formula  system  theory  shortest F-Mo distance (adsorbate F, surface Mo) [Å]  shortest F-Si distance (adsorbate F, surface Si) [Å]  largest Mo-F bond length inside the adsorbate [Å]
MoF6/Si-terminated Mo3Si(110) with an I precoverage of 5.2 nm⁻²  in-plane cell area 1.35 nm²  rev-vdW-DF2  2.14  1.78  2.16